First-principles data

compound, symmetry, case, method, result
27H-SiC, P3m1, -0.5% biaxial strain parallel to (0001), Tersoff (force field), "energy relative to the unstrained structure 0.920 meV/atom; average in-plane normal stress (+ tensile, − compressive) -3.030 GPa"
C10H8Cl2F2N2Pt, P-1, at p = 0.5 GPa, r²SCAN+D3(BJ)-ATM+SOC, CBM effective mass 2.29 m₀